When the (110) surface plane of cubic AgY (Pm-3m) (15.2 Å slab) is calculated with MACE-MPA-0 (machine-learned potential), the surface energy is 0.9 J/m^2.
When the (11-20) surface plane of rhombohedral ordered InP0.4As0.2Sb0.4 (R3m) (6.5 Å slab) is calculated with DFT (PBEsol), the surface energy is 0.5 J/m^2.
When the (010) surface plane of monoclinic ordered Ga0.25Al0.75P0.25As0.75 (Cm) (6.0 Å slab) is calculated with PBEsol+D3(BJ) (remark: doubtful: it includes the strain energy of another functional's geometry), the surface energy is 1.1 J/m^2.
When the (001) surface plane of β-ZrSi (9.4 Å slab) is calculated with PET-MAD-S 1.6 (machine-learned potential), the surface energy is 2.0 J/m^2.
We ran MACE-MPA-0 (machine-learned potential) on the (010) surface of Ni3Te2 (P21/m) (5.7 Å film) and found that its surface energy is 0.7 J/m^2.
When the (110) surface plane of tetragonal ZrTi2N2O (I4mm) (6.6 Å slab) is calculated with DFT (PBE) (remark: doubtful: it includes the strain energy of another functional's geometry), the surface energy is 1.1 J/m^2.
When the (001) surface of rock-salt TiN (Fm-3m) (8.5 Å film) is calculated with DFT (PBEsol) (remark: doubtful: it includes the strain energy of another functional's geometry), the surface energy is 1.6 J/m^2.
When the (001) surface of Zr2N (P42/mnm) (6.6 Å film) is calculated with vdW-DF-cx (remark: doubtful: it includes the strain energy of another functional's geometry), the surface energy is 2.6 J/m^2.
We ran SevenNet-l3i5 (machine-learned potential) on the (001) surface plane of monoclinic AlNbO4 (C2/m) (18.7 Å slab) and found that its surface energy is 0.7 J/m^2.
We ran AM05 on the (100) surface plane of tetragonal PbSi4Ge5 (I-4m2) (6.1 Å slab) (remark: doubtful: it includes the strain energy of another functional's geometry) and found that its surface energy is 0.8 J/m^2.
When the (100) surface of ε-Ag3Sn (Pmmn) (7.2 Å film) is calculated with PET-OMat-S (machine-learned potential), the surface energy is 0.6 J/m^2.
We ran DFT (PBE) on the (11-20) surface of HfTiSi2C4 (P3m1) (8.1 Å film) and found that its surface energy is 1.4 J/m^2.
When the (11-20) surface of InAlCTe (R3m) (5.4 Å film) is calculated with DFT (PBEsol), the surface energy is 0.6 J/m^2.
We ran PET-MAD-S 1.6 (machine-learned potential) on the (001) surface plane of cubic NaPF6 (Fm-3m) (11.7 Å slab) and found that its surface energy is 0.2 J/m^2.
We ran DFT (PBE) on the (100) surface plane of rutile TiO2 (P4_2/mnm) (6.9 Å slab) (remark: doubtful: it includes the strain energy of another functional's geometry) and found that its surface energy is 0.7 J/m^2. Experiment gives TiO2 (rutile, P42/mnm) a mean surface energy of 2.2 J/m² (surface enthalpy).
We ran SevenNet-0 (machine-learned potential) on the (010) surface plane of orthorhombic ordered In0.8Ga0.2P0.2As0.8 (Imm2) (8.4 Å slab) and found that its surface energy is 0.4 J/m^2.